Task: estimate the DFT-LDA result for MnCu$_{5}$As in P4/mmm.
Answer: magnetic moment per atom 0.57 μB per atom

Q: What does DFT (PBEsol) give for CrSn in P2$_{1}$3 (at the lattice parameters of CrGe)?
A: The magnetic moment per atom is 0.34 μB per atom.

Q: What does rVV10 give for Hf$_{2}$FeN in P6$_{3}$/mmc?
A: The magnetic moment per atom is 0.21 μB per atom.

Q: What does DFT (r2SCAN) give for Fe$_{3}$Ir in P4/mmm ((001) in-plane biaxial strain of +2.4%)?
A: The magnetic moment per atom is 2.44 μB per atom.

Q: What does DFT (r2SCAN) give for WPt$_{2}$Co in Cmcm?
A: The magnetic moment per atom is 0.38 μB per atom.

Task: estimate the DFT (r2SCAN) result for MnFe3Pd3Ni in Pmm2.
Answer: magnetic moment per atom 1.87 μB per atom

Task: estimate the DFT (r2SCAN) result for tetragonal Ru$_{2}$USi$_{2}$ in I4/mmm (remark: not the ground state).
Answer: magnetic moment per atom 0.46 μB per atom

Q: What does DFT (r2SCAN) give for TiIrCoAl in F-43m?
A: The magnetic moment per atom is 0.25 μB per atom.

Task: estimate the N12 result for Cd$_{4}$MnS$_{4}$Se in I-4 (spin-polarized, FM).
Answer: magnetic moment per atom 0.50 μB per atom

Task: estimate the hybrid DFT (HSE06) result for TaRuCoGa in F-43m ((111) in-plane biaxial strain of -1%).
Answer: magnetic moment per atom 0.25 μB per atom

Task: estimate the DFT (r2SCAN) result for FeNiPt2 in P-1.
Answer: magnetic moment per atom 1.21 μB per atom

Q: What does DFT (PBEsol) give for Mn$_{5}$Ir in P4/mmm (remark: doubtful)?
A: The magnetic moment per atom is 0.25 μB per atom.

Task: estimate the DFT (r2SCAN) result for ScIr$_{2}$Co in P4/mmm.
Answer: magnetic moment per atom 0.61 μB per atom

Task: estimate the hybrid DFT (HSE06) result for NiAlCl$_{6}$ in C2/m.
Answer: magnetic moment per atom 0.12 μB per atom

Task: estimate the mBEEF result for vanadium ditelluride in P-6m2 (at the lattice parameters of MoTe$_{2}$).
Answer: magnetic moment per atom 0.33 μB per atom

Task: estimate the hybrid DFT (HSE06) result for an ultrathin sheet of H$_{2}$CoO$_{2}$ (parallel spin configuration).
Answer: magnetic moment per atom 0.60 μB per atom

Task: estimate the OFR2 result for V$_{6}$Pt$_{7}$ in R-3m (remark: doubtful).
Answer: magnetic moment per atom 0.27 μB per atom

Task: estimate the optPBE-vdW result for Mn2Fe5Pt3 in P2/m (on the lattice of Mn2Fe5Ni3) (remark: doubtful).
Answer: magnetic moment per atom 0.66 μB per atom

Task: estimate the DFT (PBEsol) result for Co$_{4}$Pd$_{5}$PtNi$_{2}$ in P1 (ordering with P1 symmetry, 40% of pairs unlike).
Answer: magnetic moment per atom 0.89 μB per atom

Task: estimate the DFT (PBEsol) result for MgLa2FeO6 in C2/m (at 2 GPa).
Answer: magnetic moment per atom 0.20 μB per atom

Q: What does DFT (PBEsol) give for Mn$_{2}$Co$_{5}$ in R-3m?
A: The magnetic moment per atom is 1.10 μB per atom.

Q: What does rMS-RPBEl give for PtPd$_{3}$Co$_{4}$ in I4/mmm?
A: The magnetic moment per atom is 1.14 μB per atom.

Task: estimate the TM result for MnFeCoPt in I-4m2 (remark: not the ground state).
Answer: magnetic moment per atom 1.18 μB per atom

Q: What does DFT (PBEsol) give for Ir$_{2}$Co$_{5}$ in R-3m (+2.25% equibiaxial strain in (0001), other strain components zero)?
A: The magnetic moment per atom is 1.29 μB per atom.